Simulation summary

DFT-r2SCAN predicts that Au8In2Bi [P-1] has a distance between nearest gold atoms of 2.74 angstrom, a minimum gold–indium bond distance d_min of 2.88 angstrom and a minimum gold–bismuth bond distance d_min of 2.97 angstrom.